Computed values

When a W dopant on an Y site (WY) in rhombohedral yttrium oxyfluoride in R-3m is calculated with DD-RSH-CAM (remark: spin-orbit coupling matters here, and is left out; less sure for a partly filled d or f shell; the host's gap may be too wide), the charge-state transition level (1−/2−) referenced to the VBM is 6.64 eV and the charge-state transition level (1−/2−) under the CBM is 1.89 eV. We ran ωB97M(2)//PBE0-D3(BJ) on the gas-phase reaction BiH2(tBu) → BiH + isobutane (remark: not checked against measurements; the products need a change of spin) and found that its one-step enthalpic barrier at 298 K is 145.8 kJ mol⁻¹. We ran r2SCAN+rVV10 on wz-AlN:Ca,Ti with 12.5% Ca and 12.5% Ti as percentages of all cation sites (fully relaxed Al$_{36}$Ca$_{6}$Ti$_{6}$N$_{48}$ supercell, one special quasi-random structure) and found that its density is 3.314 g/cc, its effective polar optical phonon frequency in the plane normal to c is 596 cm⁻¹ and its effective frequency of polar phonons polarised along c is 535 cm⁻¹. We ran optB88-vdW//rev-vdW-DF2 on breakdown of CCHCHC already adsorbed on ruthenium (0001) into CHCHC* and adsorbed C (remark: not checked against measurements) and found that its reaction energy with each species adsorbed separately is 0.30 eV. We ran r2SCAN+rVV10 on perovskite SrTiO$_{3}$ with 1 N and 1 F both substituting for O per 4 formula units (lowest-energy configuration found, zero stress, space group Pm) (remark: not checked against measurements; functionals give different space groups) and found that its average Sr bond length is 2.739 Å, its smallest nearest-neighbor distance around Sr is 2.576 Å, its effective coordination number (ECN) of strontium is 11.2, its largest deviation of Sr from its ideal lattice site is 0.09 Å, its average Ti bond length is 1.947 Å and its smallest nearest-neighbor distance around Ti is 1.822 Å. We ran r2SCAN ΔSCF on r2SCAN+rVV10 geometries on a surface Ru atom (bonded to 2 H, 6 Al and 4 Ru; 0.1 Å above the adsorbate-free surface's top heavy atom; one of 3 alike) beside reacted trisilylamine (split into H4NSi3 (on Al and Ru) and 5 × H (on Ru)) on bare RuAl(110) (coverage 1.00 per nm²) (remark: its lab check passed, but had no case like this; its calibration, in a metal, may not carry over; other products may be lower) and found that its Fermi-referenced Ru 3d5/2 XPS binding energy calibrated to a single measured peak is 278.71 eV. When Al(N(CH$_{3}$)$_{3}$)* → Al* + N(CH$_{3}$)$_{3}$* on the W(110) surface is calculated with rev-vdW-DF2 (remark: this method puts whole depositions too far uphill), the reaction energy with each species adsorbed separately is 0.31 eV. We ran DD-PBE0 on HSE06 geometries on a substitutional Mg dopant (MgSi) in diamond cubic silicon (charge 0, spin 1, about C3v symmetry, nucleus: Si with 4 Si at 2.34 to 2.36 Å, 3.69 Å from the atom with the most spin, mean of 3 alike) and found that its N↑ − N↓ in the atom's Voronoi cell is 0.026 electrons. When polar orthorhombic (Pca21) Hf0.5Zr0.5O2 with Pb on 3.12% of the cation sites and compensating vacancies on 1.56% of the O sites (stress-free, one quasi-random Zr16Hf15PbO63 cell) is calculated with r2SCAN, the average clamped static dielectric constant is 24.2, the static relative permittivity ε$_{r}$ along the long axis a at constant strain is 21.3, the low-frequency dielectric constant along [010], clamped cell is 25.6 and the static dielectric constant along the polar c axis at fixed strain is 25.9. We ran harmonic transition-state theory on RPBE//rev-vdW-DF2 on the reaction C2* → 2 C* on Mo(110) precovered with 10.7 O per nm² (surface cell area 1.12 nm²) (remark: the layer rearranges into a higher form than its reference, and a lower one may exist; the layer has a lower arrangement that the search missed) and found that its log10 k$_{fwd}$ (s⁻¹) at 200 °C is 4.7, its log10 k$_{fwd}$ (s⁻¹) at 300 °C is 6.2 and its log10 k$_{fwd}$ (s⁻¹) at 400 °C is 7.2. When interstitial C in β-Ga2O3 in C2/m (charge 0, on the O site with 3 Ga at 1.84 to 1.94 Å, atom: Ga with 1 C at 1.97 Å and 5 O at 1.97 to 2.23 Å, 2.0 Å from the defect) is calculated with PBEsol ΔSCF on r2SCAN geometries (remark: such values missed their lab check, which had only other elements), the Ga 2p binding energy shift with respect to the corresponding site in the pristine bulk is -0.46 eV and the ΔE$_{B}$(Ga 2p) relative to the perfect-crystal Ga site average is -0.53 eV. When an O atom (bonded to C and Ti) of intact adsorbed Ti(OiPr)4 on bare, unpassivated (0001) surface of the α polymorph of Al$_{2}$O$_{3}$ (areal coverage of 0.73 per square nanometer) is calculated with HSE06 ΔSCF on r2SCAN+rVV10 geometries (remark: its lab check passed, but had no case like this), the O 1s binding energy (referenced to the vacuum level of the adsorbate-free surface, calibrated to one measured line) is 536.23 eV and the XPS chemical shift of O 1s from the substrate component is 0.99 eV. When Cl bound to the Al vacancy in nickel monoaluminide in Pm-3m is calculated with PBEsol on rescaled r2SCAN geometries (remark: not checked against measurements; the small cell strains the interstitial, raising its energy; the lone vacancy reconstructs, with one Ni atom moved from its own site to a site of Al), the base-10 logarithm of the number of vacancies per host atom needed to bind half of the chlorine atoms at 100 °C is -52.0, the base-10 logarithm of the number of vacancies per host atom needed to bind half of the chlorine atoms at 400 °C is -28.9 and the base-10 logarithm of the number of vacancies per host atom needed to bind half of the chlorine atoms at 800 °C is -18.2. We ran harmonic transition-state theory on r2SCAN+rVV10//rev-vdW-DF2 on SiFN(CH$_{3}$)$_{2}$* dissociation to N(CH$_{3}$)$_{2}$* + SiF* on NbSi$_{2}$(10-12)-Si (remark: the same calculation in rev-vdW-DF2 missed its lab check on barriers; the barrier may be too low, as DFT didn't follow the whole path) and found that its log10 k$_{fwd}$ (s⁻¹) at 200 °C is 9.2, its log10 k$_{fwd}$ (s⁻¹) at 300 °C is 9.9, its log10 k$_{fwd}$ (s⁻¹) at 400 °C is 10.4 and its log10 k$_{b}$ (s⁻¹ per site, unit coverages) at 300 °C is 6.4. When a stack of nitrided SiO2 on Si0.75Ge0.25(110) strained to Si (at interface 2) is calculated with r2SCAN (remark: one small model of the interface; the same calculation in HSE06 missed its lab check), the valence band discontinuity, E$_{v}$(Si$_{0.75}$Ge$_{0.25}$) − E$_{v}$(amorphous SiO$_{2}$) is 3.30 eV and the conduction band offset, E$_{C}$(a-SiO$_{2}$) − E$_{C}$(Si$_{0.75}$Ge$_{0.25}$) is 2.51 eV. When an In atom (neighbours O at 2.14, 2.14, 2.17, 2.25, 2.28 and 2.47 Å; nearest metal Zn at 3.02 Å; 5.07 Å from the defect) at an O vacancy (charge +1; the missing O was bonded to 1 In and 2 Ga; nearest metals Ga at 1.7 Å, In at 2.2 Å, Ga at 2.5 Å, Zn at 3.0 Å and Ga at 3.5 Å) in low-density amorphous structure of InGaZnO$_{4}$ at 5.53 grams per cubic centimetre is calculated with r2SCAN (remark: a learned potential made the glass; it may ionize in a larger cell; this form is never the stable one in HSE06), the s-channel spin population in the atom's projector augmented-wave sphere is 0.002 electrons, the atomic p spin population (PAW sphere) is 0.001 electrons and the spin-up minus spin-down d occupation in the atom's PAW sphere is 0.000 electrons. When the reaction O-H* + WCl5 → O-WCl4* + HCl on SiOCH model surface of methylated a-SiO$_{2}$ (2.8 Si-CH$_{3}$/nm², 1.4 OH/nm²) (1.45 nm² supercell, gas pressure 10 Pa) is calculated with transition-state theory on rev-vdW-DF2//r2SCAN+rVV10 (remark: this method missed its lab check on sticking probabilities; one patch of a glass that a learned potential made; the slab may have a lower form), the Arrhenius E$_{a}$ of the reaction from the adsorbed state at 250 °C is 0.45 eV, the log10 of the first-order rate constant for reaction of the adsorbed species, in s⁻¹, at 250 °C is 8.1, the log10 of the reverse rate constant in s⁻¹ at 250 °C is 9.0 and the decadic logarithm of the reaction probability per incident molecule at 250 °C is -3.3. When LiNbO3 in R3c (LiNbO3-type structure, in hydrostatic tension) is calculated with r2SCAN (remark: past the first instability in r2SCAN; on a coarse k-mesh that may miss the band edges), the E$_{g}$ at σ$_{max}$(r2SCAN) is 3.86 eV. We ran r2SCAN+rVV10 on oxygen-deficient tetragonal HfO$_{2}$ (P42/nmc), 3.12% of O sites vacant with no charge compensation (lattice-matched to the (111) plane of the polar phase at -2% biaxial strain, in its own lowest-energy orientation, Hf$_{32}$O$_{62}$ supercell) (remark: the tetragonal cell is distorted, and is tetragonal only on average) and found that its mean Hf charge state from Bader partitioning, positive for electron loss is 2.65 e and its mean O charge state from Bader partitioning, positive for electron loss is -1.37 e. We ran r2SCAN+rVV10 on the reaction Si-C + H2O → Si-OH + H-C of one molecule with one Si-C bond in H-free a-SiO_xC_y with 9 at.% C (cell composition Si$_{42}$C$_{10}$O$_{64}$) (at one 1.89 Å bond picked as typical, with the attacked Si bonded to 2 O and 2 C, and the leaving C to 4 Si at angles of 84°, 103° and 112° to the bond, at the transition state) (remark: the glass is a bond-switching model) and found that its imaginary-mode wavenumber with the rest of the host held rigid is 929 cm⁻¹, its distance between the attacked Si and the leaving C is 2.43 Å, its Si–O_mol distance at the attacked Si is 1.73 Å, its r(O_mol···H_transferred) is 1.19 Å and its leaving C–transferred H separation is 1.32 Å. When the reaction TiCpN* + H* → TiN* + CpH* on N/Ti-terminated TiN(100) is calculated with rev-vdW-DF2 (remark: this method puts whole depositions too far uphill), the reaction energy with each species adsorbed separately is 1.74 eV. We ran PBE0-D3(BJ)/SMD//B3LYP-D4 on the aqueous cleavage of the Si-C bond of SiF-CH2 at a corner of the cage Si4(CH2)6, whose other corners bear H (a cluster model of SiC) by HF2⁻ (with 3 extra explicit water molecules and 1 M etchant, via an associative route) (remark: this method missed its lab check) and found that its activation free energy at 25 °C (largest rise from the reactants or any earlier minimum) is 166.8 kJ mol⁻¹ and its decadic logarithm of the Eyring–Polanyi rate per bond in s⁻¹ at 25 °C with etchant at 1 mol dm⁻³ is -16.4. We ran PBE0-D3(BJ)//ωB97X-D3(BJ) on the gas-phase dissociative ionization e⁻ + ZnMe(OMe) → ZnMe⁺ + OCH3 + 2 e⁻ (remark: not checked against measurements) and found that its reaction threshold energy from thermochemistry at 0 K is 10.80 eV. We ran LDA on bilayer α-In$_{2}$Se$_{3}$ with AbBcA BaCcB stacking (tetrahedral sides facing away from each other) (P$_{⊥}$ = 0.5 GPa, sites bottom → top, anions uppercase) (remark: not checked against measurements; a layer's own planes slip at some shifts, so it may keep its form only by symmetry) and found that its VBM relative to the vacuum level above is -5.050 eV and its E$_{C}$ − E$_{vac}$,top is -4.620 eV.